Computed values

- BaSrMn2O5 (P4/mmm): r2SCAN+U calculated lowest direct bandgap 1.60 eV
- Rb2NaRhBr6 (P-3m1): HSE calculated lowest direct bandgap 3.00 eV, calculated band-gap energy (incl. SOC) 2.91 eV
- Cs2OsBr2F4 (Fmmm): HSE calculated lowest direct bandgap 1.99 eV
- Cs3GaGe2O7 (C2/c): HSE calculated lowest direct bandgap 4.99 eV, calculated band-gap energy (incl. SOC) 4.99 eV
- LiMgIrH6 (P-43m): r²SCAN calculated lowest direct bandgap 4.26 eV, calculated band-gap energy (incl. SOC) 3.88 eV
- sillimanite-type LiZn(SO4)F: HSE calculated lowest direct bandgap 6.90 eV, calculated band-gap energy (incl. SOC) 6.70 eV
- RbK2PaI8 (P2/m): r2SCAN+rVV10 calculated lowest direct bandgap 0.46 eV, calculated band-gap energy (incl. SOC) 0.27 eV
- Cs2Cu2NiF6 (C2/m): HSE calculated lowest direct bandgap 3.30 eV
- YZrF7 (P2_1): HSE calculated lowest direct bandgap 8.43 eV, calculated band-gap energy (incl. SOC) 8.42 eV
- Ba2NpCmO6 (C2/m): r2SCAN+U calculated lowest direct bandgap 1.69 eV, calculated band-gap energy (incl. SOC) 1.26 eV
- CsHg3Cl7 (C2/m): HSE calculated lowest direct bandgap 3.56 eV, calculated band-gap energy (incl. SOC) 3.45 eV, calculated spin-orbit-corrected direct band-gap energy 3.55 eV
- NiV4S8 (P63/mmc): HSE calculated lowest direct bandgap 1.02 eV